{"compound": "H/O/TiN(111) with a full O layer on the next-layer N sites and an H:O ratio of 1:3, H sitting on O", "system": "reaction O-H* + Hf(OiPr)4 → O-Hf(OiPr)3* + iPrOH (Hf(OiPr)4 = tetraisopropoxohafnium), 1.62 nm² supercell, gas pressure 10 Pa", "method": "transition-state theory on r2SCAN+rVV10", "remark": "this method missed its lab check on sticking probabilities; a lower path may exist", "Arrhenius activation energy of the reaction from the adsorbed state (250 °C) [eV]": 0.09, "log10 of the prefactor of the reaction from the adsorbed state in s⁻¹ (250 °C)": 12.4, "log10 of the rate constant of the reaction from the adsorbed state in s⁻¹ (250 °C)": 11.5, "log10 of the reaction probability per collision (250 °C)": 0.0}
{"compound": "bare Cu(111)", "system": "dicarbonyl(cyclopentadienyl)cobalt adsorbed on a full inhibitor layer of acetic acid (bound by AcOH → C2H3O2* + ½ H2; 6.7 per nm²), less one molecule per cell,, 1.48 nm² cell", "method": "transition-state theory on rev-vdW-DF2//r2SCAN+rVV10", "remark": "not checked against measurements; with estimated vibrations", "Arrhenius activation energy of molecular desorption (250 °C) [eV]": 0.43, "log10 of the rate constant of molecular desorption in s⁻¹ (150 °C)": 12.0, "log10 of the rate constant of molecular desorption in s⁻¹ (250 °C)": 13.0}
{"compound": "Si(100)-(2×1), with one H on each dimer atom, carrying the product of Si-H* + Ru(dmpd)2 → Si-Ru(dmpd)* + Hdmpd (with further changes of bonds)", "system": "reaction RuH(dmpd)* + H2 → RuH2* + Hdmpd, 1.18 nm² cell", "method": "optB88-vdW//r2SCAN+rVV10", "remark": "not checked against measurements; a higher saddle may lie on the way; includes a rearrangement of the surface; other bonds change too; the precursor's own reaction is doubtful", "activation barrier (from the adsorbed state) [eV]": 0.98}
{"compound": "amorphous Al2O3 film surface with an areal OH density of 7.2/nm²", "system": "reaction O-[C4H11Si]* + MoO2Cl2 → O-MoOCl2(O[C4H11Si])* at a full inhibitor layer of butylsilane (bound by SiH3(nBu) + H* → SiC4H11* + H2; 2.7 per nm²), less one molecule per cell,, 1.11 nm² supercell", "method": "r2SCAN+rVV10", "remark": "not checked against measurements; an unconfirmed saddle; one patch of a glass that a learned potential made; the slab has a lower form; the top may be a constrained point on the way into the layer", "transition-state energy (relative to the separated reactants) [eV]": -0.21, "activation barrier (from the adsorbed state) [eV]": 0.59}
{"compound": "amorphous HfO2 film surface with an areal OH density of 6.7/nm²", "system": "reaction HfCl4 → HfCl3* + Cl* at a full inhibitor layer of FC6H4NH2 (bound by FC6H4NH2 + OH* → C6H5NF* + H2O; 3.3 per nm²), less one molecule per cell,, 1.19 nm² supercell, gas pressure 10 Pa", "method": "transition-state theory on ωB97M-V//r2SCAN+rVV10", "remark": "not checked against measurements; one patch of a glass that a learned potential made; the product can fall back, so it assumes a further step that takes 1 s; with estimated vibrations", "log10 of the net rate per site in s⁻¹, ignoring competing reactions (150 °C)": -10.8, "log10 of the net rate per site in s⁻¹, ignoring competing reactions (250 °C)": -8.6, "log10 of the net rate per site in s⁻¹, ignoring competing reactions (350 °C)": -7.1}
{"compound": "Ru(0001) (clean surface)", "system": "inhibitor layer of octylphosphonic acid (bound by OctPO3H2 → PC8H18O3* + ½ H2), 0.6 molecules per nm² in a 1.57 nm² surface cell", "method": "r2SCAN+rVV10", "work function [eV]": 4.16}
{"compound": "amorphous WO3 with 4.1 OH/nm² (model of the native oxide on W)", "system": "tetrakis(dimethylamido)hafnium adsorbed on a full inhibitor layer of butylphosphonic acid (bound by BuPO3H2 + OH* → PC4H10O3* + H2O; 1.4 per nm²), less one molecule per cell,, 1.46 nm² supercell", "method": "transition-state theory on HSE06-D3(BJ)//r2SCAN+rVV10", "remark": "not checked against measurements; one patch of a glass that a learned potential made; with estimated vibrations", "Arrhenius activation energy of molecular desorption (250 °C) [eV]": 1.16, "log10 of the rate constant of molecular desorption in s⁻¹ (150 °C)": 8.8, "log10 of the rate constant of molecular desorption in s⁻¹ (250 °C)": 11.5}
{"compound": "wurtzite CoO(0001) with 5.7 bridging OH per nm² (a model of cobalt's native oxide)", "system": "reaction Ru(tmm)(CO)3 → Ru(tmm)(CO)2* + CO (Ru(tmm)(CO)3 = tricarbonyl(trimethylenemethane)ruthenium) at a full inhibitor layer of butanethiol (bound by BuSH + OH* → C4H9S* + H2O; 5.7 per nm²), less one molecule per cell,, 1.40 nm² cell, gas at 10 Pa", "method": "transition-state theory on HSE06-D3(BJ)//r2SCAN+rVV10", "remark": "not checked against measurements; a higher saddle may lie on the way; with estimated vibrations", "log10 of the rate constant of the reaction from the adsorbed state in s⁻¹ (250 °C)": -19.2}
{"compound": "amorphous MoO3 with 4.1 OH/nm² (model of the native oxide on Mo)", "system": "tricarbonyl(trimethylenemethane)ruthenium adsorbed on a full inhibitor layer of aniline (bound by aniline + OH* → C6H6N* + H2O; 2.7 per nm²), less one molecule per cell,, 1.46 nm² supercell, gas pressure 10 Pa", "method": "transition-state theory on r2SCAN+rVV10", "remark": "not checked against measurements; one patch of a glass that a learned potential made; with estimated vibrations", "log10 of the equilibrium fractional coverage by the intact molecule, ignoring reactions (250 °C)": -4.9}
{"compound": "amorphous SiO2 film surface with an areal OH density of 4.1/nm²", "system": "reaction [C6H5O]* + MoCl5 → Cl* + [C6H5O]MoCl4 at a full inhibitor layer of phenol (bound by phenol + OH* → C6H5O* + H2O; 4.1 per nm²), less one molecule per cell,, 1.45 nm² supercell, gas pressure 10 Pa", "method": "transition-state theory on r2SCAN+rVV10", "remark": "not checked against measurements; an unconfirmed saddle; one patch of a glass that a learned potential made; the slab has a lower form; with estimated vibrations", "log10 of the net rate per site in s⁻¹, ignoring competing reactions (250 °C)": -9.4, "log10 of the net rate per site in s⁻¹, ignoring competing reactions (400 °C)": -7.6, "log10 of the net rate per site in s⁻¹, ignoring competing reactions (550 °C)": -6.5}
{"compound": "Mo(110) (clean surface)", "system": "reaction MoF6 → MoF5* + F* at a full inhibitor layer of butylphosphonic acid (bound by BuPO3H2 → PC4H10O3* + ½ H2; 5.9 per nm²), 1.54 nm² supercell", "method": "rev-vdW-DF2//r2SCAN+rVV10", "remark": "not checked against measurements; a structure isn't fully relaxed; from a constrained structure, not a true saddle; its electronic state is in doubt; the adsorbed precursor is ionized, so this holds only at about one per cell; the inhibitors move aside, over an unknown barrier", "activation barrier (from the adsorbed state) [eV]": 6.45}
{"compound": "clean TiN(100) vs. amorphous Si3N4 (4.3 NH2/nm², 4.3 NH/nm²)", "system": "initial uptake of bis(N,N'-diisopropylacetamidinato)cobalt with no inhibitor, p_precursor = 10 Pa", "method": "transition-state theory on r2SCAN+rVV10 (no better than guessing on published processes)", "remark": "this method missed its lab check on sticking probabilities; first steps on ideal surfaces, not a film's selectivity; one patch of a glass that a learned potential made; the slab has a lower form; this approach missed its lab check on selectivity; uptake on Si3N4 may be too high; uptake on TiN(100) may be too high", "log10 of the uptake rate on TiN(100) over that on Si3N4 (150 °C)": 1.0, "log10 of the uptake rate on TiN(100) over that on Si3N4 (250 °C)": 1.5, "log10 of the uptake rate on TiN(100) over that on Si3N4 (350 °C)": 2.4}
{"compound": "W(110) (clean surface)", "system": "reaction SiMe2(tBu)(NMe2) → SiMe2(tBu)* + NMe2* (SiMe2(tBu)(NMe2) = (tert-butyl)(dimethylamino)dimethylsilane), 1.13 nm² supercell, gas pressure 10 Pa", "method": "transition-state theory on optB88-vdW//r2SCAN+rVV10", "remark": "r2SCAN+rVV10 missed its lab check on sticking probabilities; with estimated vibrations", "log10 of the rate constant of the reaction from the adsorbed state in s⁻¹ (250 °C)": 2.7}
{"compound": "disordered RuO2 layer on Ru(0001), with 3.8 OH per nm² (a model of ruthenium's native oxide)", "system": "bis(ethylcyclopentadienyl)ruthenium adsorbed on a full inhibitor layer of acetic acid (bound by AcOH + OH* → C2H3O2* + H2O; 3.8 per nm²), 1.57 nm² cell, gas at 10 Pa", "method": "transition-state theory on optB88-vdW//r2SCAN+rVV10", "remark": "not checked against measurements; its electronic state is in doubt; one patch of a glass that a learned potential made; with estimated vibrations", "log10 of the equilibrium fractional coverage by the intact molecule, ignoring reactions (250 °C)": -2.1}
{"compound": "Cu2O(100) with 5.6 bridging OH per nm² (a model of copper's native oxide), carrying the product of Mo(cht)(CO)3 → Mo(cht)(CO)2* + CO", "system": "reaction Mo(cht)(CO)2* + H2 → Mo(cht)(CO)(H2)* + CO, 1.43 nm² supercell", "method": "rev-vdW-DF2//r2SCAN+rVV10", "remark": "not checked against measurements; an unconfirmed saddle; the adsorbed and transition states count from slightly different forms of the surface", "activation barrier (from the adsorbed state) [eV]": 1.22}
{"compound": "bare Pnma-NiSi(010) (b < a, c)", "system": "reaction Ru(EtCp)2 → C14H17Ru* + H* (by C-H scission; Ru(EtCp)2 = bis(ethylcyclopentadienyl)ruthenium), 1.13 nm² supercell", "method": "rev-vdW-DF2//r2SCAN+rVV10", "remark": "r2SCAN+rVV10 missed its lab check on barriers; a higher saddle may lie on the way; crowded by its periodic images; the adsorbed molecule has a nearly broken bond; the slab has a lower form", "activation barrier (from the adsorbed state) [eV]": 0.92}
{"compound": "Ge(100)-(2×1) with H-Ge-Ge-H dimers versus OH-terminated amorphous SiO2 (4.1 groups/nm²)", "system": "initial uptake of PCl3 with no inhibitor, p_precursor = 10 Pa", "method": "transition-state theory on HSE06-D3(BJ)//r2SCAN+rVV10 (no better than guessing on published processes)", "remark": "r2SCAN+rVV10 missed its lab check on sticking probabilities; first steps on ideal surfaces, not a film's selectivity; one patch of a glass that a learned potential made; the limits are for a further step that takes 1 s or no time; the slab has a lower form; this approach missed its lab check on selectivity; uptake on H-terminated Ge is rough", "lower limit of log10 of the uptake rate on H-terminated Ge over that on SiO2 (400 °C)": -1.3, "lower limit of log10 of the uptake rate on H-terminated Ge over that on SiO2 (500 °C)": -2.7, "lower limit of log10 of the uptake rate on H-terminated Ge over that on SiO2 (600 °C)": -3.8}
{"compound": "β-Si3N4(0001) with 6.0 OH and 6.0 NH per nm², carrying the product of O-H* + Mo(MeCp)(CO)2(NO) → O-Mo(CO)2(NO)* + MeCpH", "system": "reaction Mo(CO)2(NO)* + H2 → MoH(CO)2(NO)* + H* (with that H on an atom that held the fragment), 1.50 nm² supercell, gas pressure 10 Pa", "method": "transition-state theory on optB88-vdW//r2SCAN+rVV10", "remark": "not checked against measurements; the precursor's own reaction is doubtful; the product can fall back, so it assumes a further step that takes 1 s; the slab has a lower form; with estimated vibrations", "log10 of the net rate per site in s⁻¹, ignoring competing reactions (150 °C)": -19.5, "log10 of the net rate per site in s⁻¹, ignoring competing reactions (250 °C)": -17.7, "log10 of the net rate per site in s⁻¹, ignoring competing reactions (350 °C)": -16.5, "log10 of the net rate per site in s⁻¹, ignoring competing reactions (450 °C)": -15.7}
{"compound": "distorted cubic TaN(100), bare", "system": "MoO2Cl2 adsorbed on a full inhibitor layer of (dimethylamino)trimethylsilane (bound by SiMe3(NMe2) → SiC5H14N* + ½ H2; 1.9 per nm²), less one molecule per cell,, 1.54 nm² supercell", "method": "transition-state theory on optB88-vdW//r2SCAN+rVV10", "remark": "not checked against measurements; a better pose may have been missed; its electronic state is in doubt; the ideal slab's distortion is peculiar to this cell; with estimated vibrations", "Arrhenius activation energy of molecular desorption (400 °C) [eV]": 4.98, "log10 of the rate constant of molecular desorption in s⁻¹ (250 °C)": -28.2, "log10 of the rate constant of molecular desorption in s⁻¹ (400 °C)": -17.5, "log10 of the rate constant of molecular desorption in s⁻¹ (550 °C)": -10.7}
{"compound": "Si0.5Ge0.5(100) terminated with OH on the Si atom and H on the Ge atom of every dimer, on alternate sides of the row", "system": "reaction HfCl4 → HfCl3* + Cl* (opening one of the surface's Si-Si bonds), 1.22 nm² supercell, gas pressure 10 Pa", "method": "transition-state theory on HSE06-D3(BJ)//r2SCAN+rVV10", "remark": "r2SCAN+rVV10 missed its lab check on sticking probabilities; a lower path may exist; one random arrangement of the alloy; the product can fall back, so it assumes a further step that takes 1 s; with estimated vibrations", "log10 of the net rate per site in s⁻¹, ignoring competing reactions (150 °C)": -29.7, "log10 of the net rate per site in s⁻¹, ignoring competing reactions (250 °C)": -25.1, "log10 of the net rate per site in s⁻¹, ignoring competing reactions (350 °C)": -23.2, "log10 of the net rate per site in s⁻¹, ignoring competing reactions (450 °C)": -21.9}